Computed values

compound; case; functional; remark; result
aqueous species Fe(C3H5O3)(H2O)4²⁺; "octahedral, sextet, ligand bound by 1 alcohol O and 1 carboxyl O, protonated at carboxyl O; ligand, in any protonation state: L-lactate"; B3LYP-D4/C-PCM with no outer waters; -; highest harmonic frequency 3810 cm^-1
clean (111) facet of Cu; "reaction Ru(dmbd)(CO)3 → Ru(dmbd)(CO)2* + CO* (Ru(dmbd)(CO)3 = tricarbonyl(2,3-dimethylbutadiene)ruthenium) at a full inhibitor layer of ethanol (bound by EtOH → C2H5O* + ½ H2; 4.7 per nm²), less one molecule per cell,, simulation cell cross-section 1.48 nm²"; r2SCAN+rVV10; "not checked against measurements; an unconfirmed saddle; the inhibitors move aside, over an unknown barrier; the top may be a constrained point on the way into the layer"; "energy of the transition state with respect to the separated reactants -0.24 eV; activation barrier relative to the adsorbed state 0.49 eV"
low-density amorphous InGaZnO4 (5.53 g/cm³); "H atom (neighbours Zn at 1.55 Å (which has 2 O), Zn at 1.81 Å (4 O); nearest O at 2.56 and 2.56 Å) at an O vacancy holding two H (charge 0; as two H on metals; the missing O was bonded to 3 In and 1 Ga; nearest metals Ga at 1.9 Å, In at 2.3 Å, In at 2.4 Å, In at 2.8 Å and In at 3.6 Å)"; r2SCAN; "such values missed their lab check, which had only other elements; a learned potential made the glass; includes a lasting rearrangement of the glass"; "²H NMR quadrupolar coupling parameter C_Q 0.076 MHz; asymmetry parameter η of the electric field gradient tensor 0.28"
Zr-substituted In2O3 (Ia-3, 3.12% of In atoms replaced, dopant density 9.5×10²⁰ cm⁻³); dopants: neutral and periodic, site neighbors: 6 O, lattice: undoped r2SCAN, site symmetry: 2, SOC: off; r2SCAN; "the same calculation in HSE06 missed its lab check; another form is close in energy, and other methods may prefer it"; "E_F relative to the VB edge 2.909 eV; blue shift of the absorption edge 1.276 eV; electron optical effective mass 0.399 mₑ; unscreened plasma energy ħω_p 1.82 eV"